First-principles data

[hybrid DFT (HSE06)] Sr7EuIr2O12 in R32: calculated E_g = 0.00 eV
[DFT (r2SCAN)] NiCu2Ga8 in C2/m: calculated E_g = 0.00 eV
[hybrid DFT (HSE06)] La2RhRuO8 in P-1: calculated E_g = 1.28 eV
[hybrid DFT (HSE06)] Tl2O2BrCl in Pmm2: calculated E_g = 1.68 eV
[hybrid DFT (HSE06)] Tl4Dy3TmS8 in R-3m (remark: 4f levels left out): calculated E_g = 1.97 eV
[DFT (r2SCAN)] TiFeGa5 in P4/mmm: calculated E_g = 0.00 eV
[hybrid DFT (HSE06)] Cs3BaMg2H9 in P-3m1: calculated E_g = 3.55 eV
[hybrid DFT (HSE06)] Ba4CaSe5 in R-3m: calculated E_g = 2.71 eV